Calculated properties

* Ru2Ir2Co (R3m): PET-OMat-S (machine-learned potential) volume 14 Å³/atom
* GaAlO3 (R3c), (0001)-plane biaxial strain: +1.6%: GGA-PBE volume 10 Å³/atom
* Ti2CN (R-3m): GGA-PBE volume 10 Å³/atom
* Al5P4As (I-4), uniaxial [001] strain of -2.4%: GGA-PBEsol volume 21 Å³/atom